KCuRu<sub>2</sub>O<sub>6</sub> (C2/m); r²SCAN+rVV10; mean atomic volume: 14 Å³ per atom
Mn3PtGe (P213); r2SCAN; mean atomic volume: 15 Å³ per atom
In<sub>2</sub>Bi (P6<sub>3</sub>/mmc); r2SCAN; mean atomic volume: 29 Å³ per atom
NaLi<sub>2</sub>VO<sub>4</sub> (I-42m); r2SCAN; mean atomic volume: 11 Å³ per atom
Cs<sub>2</sub>LiMnCl<sub>6</sub> (I4/mmm); r²SCAN+U+rVV10; mean atomic volume: 26 Å³ per atom
KMg<sub>2</sub>AlS<sub>4</sub> (I-42m); HSEsol; mean atomic volume: 23 Å³ per atom
KNaMn<sub>2</sub>O<sub>4</sub> (P2<sub>1</sub>/m); r²SCAN+U+rVV10; mean atomic volume: 12 Å³ per atom
SrBeN<sub>3</sub> (P4/mbm); PBE; mean atomic volume: 13 Å³ per atom